reaction Ru(dmbd)(CO)2* → Ru(dmbd)(CO)* + CO* on Ru(10-15), dmbd: 2,3-dimethylbutadiene by harmonic transition-state theory on rev-vdW-DF2 (remark: this method missed its lab check on barriers; a bond is so stretched that an adsorbate may be little more than its pieces; the path may not begin at the reactant's pose; no saddle, as the path falls straight to the products) -> log10 of the forward rate constant in s⁻¹ (200 °C) 12.9, log10 of the forward rate constant in s⁻¹ (300 °C) 12.9, log10 of the forward rate constant in s⁻¹ (400 °C) 12.9
CH2CHCH* + O* → CHCHCH* + OH* step on the (100) surface of Rh by harmonic transition-state theory on RPBE//rev-vdW-DF2 (remark: a lower path, on which other bonds change too, may exist) -> log10 of the forward rate constant in s⁻¹ (200 °C, per site at unit coverages) -0.3, log10 of the forward rate constant in s⁻¹ (300 °C, per site at unit coverages) 2.0, log10 of the forward rate constant in s⁻¹ (400 °C, per site at unit coverages) 3.6, log10 of the backward rate constant in s⁻¹ (300 °C, per site at unit coverages) -0.8